1. trigonal Zr2S3 [P-31c], neutral Zr self-interstitial (Zr_{i}), supercell of 40 atoms: r2SCAN meta-GGA largest displacement of a host atom 0.075 Å
2. orthorhombic In8P5As2Sb [Amm2], neutral H interstitial (H_{i}), supercell of 32 atoms: r2SCAN meta-GGA largest displacement of a host atom 0.642 Å
3. monoclinic Cs2Pb2STe2 [C2/m], neutral Pb-site vacancy (V_{Pb}), supercell of 28 atoms: r2SCAN meta-GGA largest displacement of a host atom 0.416 Å
4. SrCu3O4 [P4/mmm], neutral Ar interstitial, 32-atom cell: r2SCAN meta-GGA largest displacement of a host atom 0.701 Å
5. monoclinic CsRbTe3 [Cc], neutral Rb self-interstitial (Rb_{i}), supercell of 30 atoms: DFT (PBEsol) largest displacement of a host atom 1.600 Å
6. monoclinic Ag3PtF7 [Cm], neutral Pt self-interstitial (Pt_{i}), supercell of 33 atoms: DFT (PBEsol) largest displacement of a host atom 1.793 Å
7. tetragonal Hf4NbC4 [I4/m], neutral Ne interstitial (Ne_{i}), supercell of 36 atoms: r2SCAN meta-GGA largest displacement of a host atom 0.461 Å
8. hexagonal Th7Te12 [P-6], neutral Te self-interstitial (Te_{i}), supercell of 38 atoms: r2SCAN meta-GGA (remark: doubtful: the result may have an error that comes from the set-up or the analysis) largest displacement of a host atom 2.218 Å
9. tetragonal MnRu2As [P4/mmm], neutral H interstitial (H_{i}), supercell of 32 atoms: r2SCAN meta-GGA largest displacement of a host atom 0.118 Å
10. tetragonal YPt2B2C [I4/mmm], neutral C self-interstitial (C_{i}), supercell of 30 atoms: r2SCAN meta-GGA largest displacement of a host atom 0.625 Å
11. triclinic Pb4Sn3Te7 [P-1], neutral O interstitial (O_{i}), supercell of 28 atoms: DFT (PBEsol) largest displacement of a host atom 0.588 Å
12. triclinic SrPbTi2O6 [P-1], neutral Li interstitial (Li_{i}), supercell of 40 atoms: r2SCAN meta-GGA largest displacement of a host atom 0.384 Å